First-principles data

Q: What does HSE06 on r2SCAN geometries give for an O vacancy holding one H (charge 0; as H on metal; the missing O was bonded to 3 Ga; nearest metals Ga at 1.7 Å, Ga at 2.0 Å, Ga at 2.2 Å, Ga at 3.0 Å and Ga at 3.4 Å) in non-crystalline Ga2O3 (remark: not checked against measurements; a learned potential made the glass; this form is never the stable one in HSE06)?
A: The rms width of the whole ESR spectrum from In, Ga and H hyperfine coupling is 73.0 mT, the overall ESR hyperfine broadening from In, Ga and H nuclei (standard deviation σ, single dominant nucleus excluded) is 44.7 mT and the spin-density participation ratio normalised to a cell of about 180 atoms is 0.046.

Q: What does LAK on r2SCAN geometries give for an O atom (neighbours In at 2.04 Å (which has 4 O), In at 2.20 Å (5 O), In at 2.36 Å (5 O), In at 2.47 Å (6 O); 2.14 Å from the defect) at an O vacancy (charge +1; the missing O was bonded to 2 In and 1 Ga; nearest metals In at 1.7 Å, Ga at 2.0 Å, In at 2.3 Å, In at 3.0 Å and In at 3.4 Å) in amorphous In-Ga-Zn oxide (In:Ga:Zn = 3:1:1) (remark: not checked against measurements; a learned potential made the glass; it may ionize in a larger cell; this form is never the stable one in HSE06)?
A: The ¹⁷O Fermi contact term is -66.0 MHz, the oxygen-17 principal hyperfine parameter A of smallest magnitude is -57.6 MHz, the intermediate-magnitude principal value of the ¹⁷O hyperfine tensor is -58.1 MHz and the oxygen-17 principal hyperfine parameter A of largest magnitude is -82.4 MHz.

Q: What does DD-r2SCAN give for H_i in alpha-quartz silica [#154] (net spin 1 μB at charge 0 and 0 μB at charge -1) (remark: one charge is never the lowest (negative U))?
A: The (0/−1) charge transition level above the VBM is 6.59 eV and the (0/−1) charge transition level below the CBM is 3.99 eV.

Q: What does r2SCAN+rVV10 give for m-phase HfO2 (P21/c) with a cerium content of 6.25% of all cations (clamped to the polar phase's (111) plane at -1% biaxial strain, in its own lowest orientation, one quasi-random Hf30Ce2O64 cell) (remark: the monoclinic phase is strongly distorted)?
A: The volume per cation is 34.93 Å3 and the average in-plane normal stress, (σ1 + σ2)/2, tension positive is -0.4 GPa.

Task: estimate the HSE06 ΔSCF on r2SCAN+rVV10 geometries result for a Cl atom (bonded to In) of intact adsorbed InCl3 on bare a-InGaZnO4 (coverage 0.86 per nm²) (remark: its lab check passed, but had no case like this; one small patch, and a learned potential made the glass).
Answer: Cl 2p3/2 core-electron binding energy (CEBE) from the adsorbate-free substrate's vacuum level on a scale anchored to one measured line 204.20 eV

Q: What does DFT-LDA give for tetragonal HfO2 (P42/nmc) (clamped to the polar phase's (111) plane at +1% biaxial strain, in its own lowest orientation) (remark: not checked against measurements)?
A: The shortest pseudocubic lattice parameter is 5.016 Å, the intermediate-length cell edge in the pseudocubic setting is 5.018 Å and the maximum pseudocubic lattice parameter is 5.129 Å.

Q: What does transition-state theory on rev-vdW-DF2//r2SCAN+rVV10 give for the reaction RuO4 → RuO3* + O* at a full inhibitor layer of pivalic acid (bound by tBuCOOH → C5H9O2* + ½ H2; 3.9 per nm²) on bare TiN(100) (1.78 nm² cell, gas at 10 Pa) (remark: not checked against measurements; each molecule is taken to wait as the bound ion; from a constrained structure, not a true saddle; the reference layer relaxed to a lower form; the top may be a constrained point on the way into the layer; with estimated vibrations)?
A: The log kb (base 10, backward reaction, s⁻¹) at 250 °C is -16.8 and the log10 of the reaction probability per surface collision at 250 °C is -11.6.

Q: What does r2SCAN+rVV10//rev-vdW-DF2 give for CH2CO on Si-terminated CoSi2(111) (remark: the same calculation in rev-vdW-DF2 missed its lab check)?
A: The adsorption energy (negative values indicate binding) is -2.03 eV and the energy of formation from CH4(g), H2O(g) and H2(g) is 2.26 eV.

Q: What does r2SCAN-D4//PBE0-D3(BJ) give for the gas-phase reaction Bi(OtBu)3 + HF → BiF(OtBu)2 + tBuOH (remark: not checked against measurements)?
A: The reaction enthalpy change, ΔH_rxn (298 K) is -46.7 kJ mol⁻¹.

Q: What does TASK give for Al2IrLi [#225] (remark: not checked against measurements)?
A: The ρ₀ × λ, isotropic constant electron mean free path is 8.48 ×10⁻¹⁶ Ω m².

Q: What does r2SCAN+rVV10//rev-vdW-DF2 give for splitting of chemisorbed MoCl2 into adsorbed MoCl and a chlorine adatom on Si-terminated Mo3Si(110) (remark: this method puts whole depositions too far uphill)?
A: The reaction energy with each species adsorbed separately is 0.24 eV.

Task: estimate the HSE06 on r2SCAN+rVV10 geometries result for paired Sc_Al substituents at the 180° DW on (21-30) in wz-AlN (an IDB* with a kink every 2½ cells, whose step moves those kinks, charge 0, defect at (0.333, 0.667, 0) and (-0.667, 0.667, 0) of the non-polar parent's cell, one defect per 82 Å² of wall) (remark: not checked against measurements).
Answer: defect-to-DW binding energy (positive means attraction) 0.075 eV and abs(E_domain 1 − E_domain 2) of the defect 0.000 eV

Measurements on AlF3 (R-3c) find a formation enthalpy of -1510 kJ/mol (298 K).
Q: What does optB88-vdW//rev-vdW-DF2 give for α-aluminium fluoride (remark: not checked against measurements)?
A: The ΔHf is -3.8 eV per atom.

Q: What does HSE06+rVV10 on r2SCAN+rVV10 geometries give for Pt on free-standing pristine graphene under +4% biaxial strain (tensile) (remark: the same calculation in r2SCAN+rVV10 missed its lab check)?
A: The binding energy at the most stable site, relative to the free atom (positive = bound) is 1.93 eV and the transition-state energy for penetration relative to the free atom is 4.64 eV.

Q: What does ωB97M-V/C-PCM//B3LYP-D4 give for Si–O bond cleavage in the silicon oxynitride cluster model SiF3-OSi(NH2)3 by HF2⁻ in aqueous solution (3 further explicit waters, etchant at 1 mol/L, associative path) (remark: this method missed its lab check)?
A: The free energy of activation ΔG_act (25 °C, max. rise from reactants or any prior minimum) is 61.1 kJ mol⁻¹ and the log10 of the Eyring rate constant per bond (s⁻¹) at 25 °C and 1 M etchant is 2.1.

Q: What does r2SCAN meta-GGA give for heavily doped InGaZnO4 (R3m) in which 3.1×10²¹ aluminum atoms per cm³ replace 25% of the indium atoms (crystal with Ga and Zn in separate layers, periodic array of neutral dopants, at the undoped r2SCAN lattice, no spin-orbit coupling) (remark: not checked against measurements)?
A: The number of free charge carriers in the host bands per impurity atom is 0.00.

Q: What does r2SCAN-D4/SMD//B3LYP-D4 give for the aqueous reaction Si(OH)(CH3)(OSiH3)2 + HF → CH4 + SiF(OH)(OSiH3)2 (undissociated molecules at 1 mol/L in pure water, no explicit solvent) (remark: checked against only a few measurements; the continuum hydrates HF too weakly)?
A: The Gibbs free energy of reaction at 25 °C is -133.5 kJ mol⁻¹.

Q: What does rev-vdW-DF2 give for L12 Pt3Zn [Pm-3m]?
A: The maximum phonon frequency without LO-TO splitting is 206 1/cm, the zero-point energy is 0.022 eV per atom and the molar vibrational entropy at 298 K (per mole of formula units) is 164.6 J/(mol K).

Q: What does r2SCAN-D4/SMD//B3LYP-D4 give for the aqueous-phase process Si(OH)2(NH2)2 + H3PO4 → NH3 + Si(OH)2(NH2)(OP(O)(OH)2) (undissociated molecules at 1 mol/L in pure water, no explicit solvent) (remark: checked against only a few measurements)?
A: The Gibbs free energy of reaction at 25 °C is -59.4 kJ mol⁻¹.

Q: What does rev-vdW-DF2 give for N(CH3)2 adsorbed on Al-terminated γ-TiAl(110) (remark: this method missed its lab check)?
A: The energy of formation from CH4(g), NH3(g) and H2(g) is 0.91 eV.

Q: What does PBEsol (partly with r2SCAN force constants) + T-matrix and Boltzmann transport give for Be on Si's site in zinc-blende GeSi [F-43m] (ordered model, charge -2, no free-carrier scattering, 1e20 defects/cm³) (remark: the same calculation in r2SCAN missed its lab check on dopants that give free carriers; the change in the bonds probably reaches beyond the atoms calculated; the real, disordered material conducts heat much less well)?
A: The lattice thermal conductivity κL at 300 K for a boundary mean free path of 20 nm is 8.68 W/m·K, the lattice thermal conductivity κL at 300 K for a boundary mean free path of 100 nm is 21.2 W/m·K and the lattice thermal conductivity κL at 300 K for a boundary mean free path of 1000 nm is 46.0 W/m·K.

Task: estimate the ωB97X-D3(BJ) result for the transition state of the gas-phase reaction Al(CH3CH(CH3)O)(CH3)2 + cyclo[OSiH2OSiH2] → Al(OSiH2OSiH2CH3)(CH3CH(CH3)O)(CH3) (singlet path; second reactant: a molecular model of a siloxane ring of two Si; surface modeled: silica).
Answer: imaginary frequency magnitude 180 1/cm, additional inter-reactant Al–Si bond distance 2.84 Å, Al-Si Mayer bond order (extra bond between the reactants) 0.12 and Σq_Hirshfeld (atoms of reactant 1) 0.12 e

Task: estimate the r2SCAN+rVV10 result for ZrO2 in the tetragonal P42/nmc phase with 3.12% lanthanum and 3.12% niobium substitution on the cation sublattice (stress-free, one quasi-random Zr30LaNbO64 cell) (remark: not checked against measurements).
Answer: mean electronic dielectric constant 5.12

Q: What does r2SCAN-D4//rev-vdW-DF2 give for solid Ru(C5Me5)(C5H7N2) (C5H7N2 has SMILES Cc1cc(C)[n-]n1) (molecular crystal, space group P212121, 4 formula units per primitive cell) (remark: the same calculation in rev-vdW-DF2 missed its lab check on differences between like compounds; melting and decomposition are ignored; this method overstates metal-organics' vapor pressures, on average over tenfold; a very soft mode may overstate the entropy and pressure)?
A: The log10 of the vapor pressure in Pa at 25 °C is -1.0, the log10 of the vapor pressure in Pa at 75 °C is 1.6, the log10 of the vapor pressure in Pa at 125 °C is 3.5, the log10 of the vapor pressure in Pa at 175 °C is 5.0 and the subl. temp. (VP = 1 mmHg) is 361 K.

Q: What does RPBE//rev-vdW-DF2 give for CF2O* → CF2* + O* on W(110)?
A: The activation energy (Ea) relative to the adsorbed reactant state is 0.03 eV and the transition-state energy referenced to the vapour-phase reactant is -0.36 eV.

Q: What does B2GP-PLYP-D3(BJ)//ωB97X-D3(BJ) give for free-electron attachment to vapor-phase NBr3 releasing one bromine atom and leaving NBr2⁻ as a loosely bound adduct of its fragments (remark: not checked against measurements)?
A: The 0 K thermochemical threshold energy is -1.13 eV.

Task: estimate the HSE06 ΔSCF on r2SCAN+rVV10 geometries result for a Cl atom (no bond to the surface; accepting 3 H bonds from O) of reacted SiMe3Cl (split into C3H9Si (on O) and Cl (with no bond to the surface)) on amorphous Al2O3 bearing 7.2 OH groups per square nanometer (coverage 0.90 per nm²) (remark: not checked against measurements; one small patch, and a learned potential made the glass; the surface is metastable, as it has a lower form; other products may be lower).
Answer: shift in chlorine 2p3/2 binding energy from that of chlorine bonded to silicon in trimethylchlorosilane (TMCS) vapor -2.19 eV

Task: estimate the HSE06 ΔSCF on r2SCAN+rVV10 geometries result for an O atom (in C11H21O2; bonded to C, and to Si of the surface; accepting an H bond from O) of reacted 2,2,6,6-tetramethyl-3,5-heptanedione (enol) (turned into C11H21O2 (with H from the slab, on Si)) on (2×1)-reconstructed Si(100) surface with each dimer atom capped by one H (coverage 0.42 per nm²) (remark: not checked against measurements; other products may be lower).
Answer: core-level O 1s binding-energy shift (relative to O bonded to C in gaseous Hthd) -0.63 eV

Q: What does PBE0-D3(BJ) give for the gas-phase reaction AlH2I → AlHI + H (remark: not checked against measurements)?
A: The molar enthalpy of reaction at 298 K is 323.6 kJ mol⁻¹ and the ΔS_rxn (298 K, 1 bar) is 120 J/(mol K).

Task: estimate the TASK result for an O vacancy near the interface of amorphous ZrO2 on amorphous SiO2 (0.3 Å into the amorphous ZrO2 from interface 1, at a site bonded to 1 Si + 1 Zr) (remark: one site in one model; shallow levels aren't counted; a lower structure may be missing).
Answer: energetically favored charge state with the Fermi level at the top of the valence band of amorphous ZrO2 2 e and stable charge state at the CBM of amorphous ZrO2 0.00 e

Q: What does r2SCAN+rVV10 give for one CH4 molecule in hydrogenated amorphous silicon carbonitride (a-SiCN:H, 39 at.% H, Si36N22C28H54 cell) (at one cell's lowest site, centred 2.33 Å from the nearest atom of the undisturbed glass, closest contact H to H 2.15 Å, at rest) (remark: the glass is a bond-switching model)?
A: The ω_harm of the guest (highest mode, fixed host) is 3130 1/cm, the 2nd highest harmonic frequency of the guest (host atoms fixed) is 3130 1/cm, the harmonic wavenumber ν̃ of the 3rd highest guest mode in a rigid glass matrix is 3120 1/cm, the guest harm. vib. freq. (4th highest, glass fixed) is 3000 1/cm, the guest harm. vib. freq. (5th highest, glass fixed) is 1550 1/cm and the guest harm. vib. freq. (6th highest, glass fixed) is 1540 1/cm.

Task: estimate the DD-PBE0 + transition-state theory with r2SCAN prefactors result for O-vacancy defect in an a-In-Ga-O film composition of In:Ga = 2:1 (atomic) (180-atom sample no. 1) (remark: a learned potential made the glass; not checked against measurements).
Answer: log₁₀(D / cm² s⁻¹) in charge state +2 at 100 °C -17.5, log₁₀(D / cm² s⁻¹) in charge state +2 at 200 °C -14.0, log₁₀(D / cm² s⁻¹) in charge state +2 at 300 °C -11.7 and log₁₀(D / cm² s⁻¹) in charge state +2 at 400 °C -10.0